First-principles data

formula	space group	case	method	remark	result
CaCo2As2	I4/mmm	(101) slab, t_film = 11.0 Å	PBEsol	-	magnetic moment 0.06 μ_B/atom
IrCu6Al	R-3m	cadmium substituting for aluminum (Cd_Al), sublattice concentration 1/4	SCAN	-	density of electronic states g(E) within roughly 0.4 eV on either side of the Fermi level 0.470 states/eV per atom
LaCuOS	P4/nmm	(100) surface, 7.9 Å film	LDA	-	ionization potential 4.17 eV
W3TiSi2C6	P31m	-	MACE-MPA-0 (machine-learned potential)	-	isotropic shear modulus μ (Hill approximation) 35.51 GPa; Young's modulus (Voigt–Reuss–Hill average) 99.22 GPa; max. Γ phonon freq. (computed cell) 545.3 cm-1; ν_H 0.397; polycrystalline P-wave velocity 4.968 km s⁻¹; aggregate shear-wave velocity V_S 2.051 km s⁻¹
Tl2ZnI3Cl	P21	-	AM05	-	aggregate shear-wave velocity V_S 0.757 km s⁻¹; elastic-constant Debye temperature T_D 77.20 K
GaVC2	R3m	neutral vacancy on the carbon sublattice (v_C) (next to 3 Ga and 1 V), simulation box of 28 atoms	PBEsol	doubtful: the moment doesn't fit the electron count, so bands are partly filled on this k-mesh	M_tot per cell 1.558 μ_B; largest local magnetic moment (spin contribution) 1.068 μ_B
ordered Ge0.5SiSn0.5C	P3m1	-	PBEsol	-	unit cell dimension a 3.487 Å; lattice parameter c 8.747 Å
ordered Zn0.5Cd0.5Se0.5S0.5	Pm	-	revPBE+D3	doubtful: it includes the strain energy of another functional's geometry	enthalpy of formation -0.69 eV atom⁻¹
Fe2CoNiB4	Pm	-	PBE	-	density of electronic states g(E) within roughly 0.4 eV on either side of the Fermi level 0.569 states/eV per atom; DOS spin polarization near E_F -37.70 %; largest local magnetic moment (spin contribution) 0.854 μ_B
hexagonal Na3Bi	P63/mmc	(10-10) surface, 14.0 Å film	PBEsol	-	surface energy 0.63 J m⁻²
ZrSnSSe3	Cm	two-dimensional (2D) nanosheet, number of layers: 1	PBE+D3(BJ)	-	work function Φ 5.85 eV
rutile HfO2	P42/mnm	N substituting for O, 1 in 16	PBEsol	-	energy of substitution 5.42 eV